Simulation summary

Compound, Symmetry, Case, Theory, Remark, ΔEf [eV]
GaAl3N4, "P-4m2, tetragonal", "neutral aluminum vacancy defect (site 2 of 2), 32-atom simulation cell, with respect to the elemental phases", PET-OMat-S (machine-learned potential), -, 8.2
Ga6NP5, "C222, orthorhombic", "neutral gallium vacancy defect (next to 1 N), 24-atom simulation cell, with respect to the elemental phases", MACE-MPA-0 (machine-learned potential), -, 2.8
Mg14GaSn, "P-6m2, hexagonal", "neutral native magnesium interstitial, 32-atom simulation cell, with respect to the elemental phases", DFT (PBEsol), doubtful: a label or description may not fit the structure that was computed, 1.4
W2MoSe2Te4, P3m1, "neutral Te-on-Se antisite (site 1 of 2), 36-atom cell, from the pure elements", PET-OMAD-S (machine-learned potential), doubtful: it includes the strain energy of another functional's geometry, 0.6
MnNi2Al4, "R-3m, rhombohedral", "neutral manganese vacancy defect, 28-atom simulation cell, with respect to the elemental phases", MS-PBEl, doubtful: it includes the strain energy of another functional's geometry, 0.4
Ba2Au3Zn4Sn, C222, "neutral Sn-on-Au antisite (4-fold site), 30-atom cell, from the pure elements", DFT (PBEsol), -, 0.1
MgLa7, "Fm-3m, cubic", "neutral lanthanum vacancy defect (next to 12 La), 32-atom simulation cell, Mg-rich chemical potentials", DFT (PBEsol), -, 1.8
Ca2Cr3O8, C2/m, "neutral Cr-on-Ca antisite, 26-atom cell, from the pure elements", DFT (PBEsol), -, 4.1
SnGe9Si6, R3m, "neutral Sn-on-Si antisite (site 5 of 6), 48-atom cell, from the pure elements", hybrid DFT (HSE06), doubtful: it includes the strain energy of another functional's geometry, 0.2
Ba2TiSnO6, "Fm-3m, cubic", "neutral interstitial copper atom, 30-atom simulation cell, with respect to the elemental phases", MACE-MPA-0 (machine-learned potential), -, 4.4
Y6GaTe5, C2/m, "neutral Te vacancy (site 2 of 3), 36-atom cell, from the pure elements", DFT-LDA, doubtful: it includes the strain energy of another functional's geometry, 4.3
SnSi7C2Ge6, "Imm2, orthorhombic", "neutral antisite tin on the silicon sublattice (next to 2 C and 2 Ge), 32-atom simulation cell, with respect to the elemental phases", BEEF-vdW, doubtful: it includes the strain energy of another functional's geometry, -0.5
BaSrAl4, F-43m, "neutral Ba vacancy, 24-atom cell, from the pure elements", hybrid DFT (HSE06), doubtful: it includes the strain energy of another functional's geometry, 2.0
In3Ga5Te4Se4, "Pm, monoclinic", "neutral antisite selenium on the tellurium sublattice (site 4 of 4), 32-atom simulation cell, with respect to the elemental phases", HSE06+D3(BJ), doubtful: it includes the strain energy of another functional's geometry, -0.4
Pd5In6, "C2/m, monoclinic", "neutral palladium vacancy defect (site 2 of 3), 33-atom simulation cell, Pd-rich chemical potentials", SG4, doubtful: it includes the strain energy of another functional's geometry, 1.2
Ca2AuCu3Ge4, "P-4m2, tetragonal", "neutral antisite copper on the germanium sublattice (site 3 of 3), 30-atom simulation cell, with respect to the elemental phases", DFT (r2SCAN), -, 1.2
Y6Ge2As3Se, P-1, "neutral B interstitial, 36-atom cell, from the pure elements", DFT (r2SCAN), -, 0.4
Mg2Au2Ag, "P4/mbm, tetragonal", "neutral antisite magnesium on the silver sublattice, 30-atom simulation cell, with respect to the elemental phases", DFT (PBEsol), -, -0.8
Pt9AgCu2, P4/mmm, "neutral Pt vacancy (site 4 of 4), 48-atom cell, from the pure elements", DFT (PBEsol), -, 1.4
SnHfGe2O7, C2, "neutral F interstitial, 33-atom cell, from the pure elements", hybrid DFT (HSE06), -, -1.8
NbWTe4, "P-3m1, trigonal", "neutral tungsten vacancy defect, 48-atom simulation cell, with respect to the elemental phases", MACE-MPA-0 (machine-learned potential), doubtful: it includes the strain energy of another functional's geometry, 1.3
Mn3Fe3Ni, R3m, "neutral Fe vacancy (next to 6 Fe, 5 Mn and 3 Ni), 28-atom cell, from the pure elements", DFT (r2SCAN), doubtful: the cell may not be fully relaxed, 0.7
Mg2CdZnTe4, "Cm, monoclinic", "neutral antisite magnesium on the cadmium sublattice, 32-atom simulation cell, with respect to the elemental phases", PBEsol+D3, doubtful: it includes the strain energy of another functional's geometry, -0.9
MgCu4Zn3, "P4/mmm, tetragonal", "neutral zinc vacancy defect (site 2 of 3), 32-atom simulation cell, with respect to the elemental phases", DFT (r2SCAN), -, 1.7
TiSnPt2S8, "P3m1, trigonal", "neutral platinum vacancy defect (site 1 of 2), 36-atom simulation cell, with respect to the elemental phases", rVV10, -, 4.3
TaNb2W4Mo, "Pmmm, orthorhombic", "neutral molybdenum vacancy defect, 32-atom simulation cell, with respect to the elemental phases", hybrid DFT (HSE06), doubtful: it includes the strain energy of another functional's geometry, 4.2
Zr2AlC, "R-3m, rhombohedral", "neutral aluminum vacancy defect, 28-atom simulation cell, with respect to the elemental phases", hybrid DFT (HSE06), doubtful: it includes the strain energy of another functional's geometry, 2.2
FePt4Ni4, "I4/mmm, tetragonal", "neutral platinum vacancy defect, 27-atom simulation cell, with respect to the elemental phases", r2SCAN+rVV10, doubtful: it includes the strain energy of another functional's geometry, 2.3
CdZn5SSe5, "Cm, monoclinic", "neutral zinc vacancy defect (site 2 of 5), 36-atom simulation cell, with respect to the elemental phases", r2SCAN+D3(BJ)-ATM, -, 3.8
GaAl4BP6, P1, "neutral Al-on-P antisite (site 4 of 6), 24-atom cell, from the pure elements", hybrid DFT (HSE06), doubtful: it includes the strain energy of another functional's geometry, 4.6
ScGaO3, "R3, rhombohedral", "neutral antisite gallium on the scandium sublattice (site 1 of 2), 40-atom simulation cell, with respect to the elemental phases", hybrid DFT (HSE06), doubtful: it includes the strain energy of another functional's geometry, 4.2
CaPS3, "R-3, rhombohedral", "neutral native calcium interstitial, 40-atom simulation cell, with respect to the elemental phases", MACE-MPA-0+D3(BJ) (machine-learned potential), -, -3.7